Within OFR2, SrRhGa6 (space group P4/mmm) is found to have a DOS within ~0.4 eV of EF of 0.341 states/eV per atom.
A neutral vacancy on the gold sublattice (V_Au) (14-fold site) in Cu4Au8Ba (space group C2/m) (cell size N_atoms = 26) was studied in r²SCAN+D4, where its DOS within ~0.4 eV of EF equals 0.248 states/eV per atom.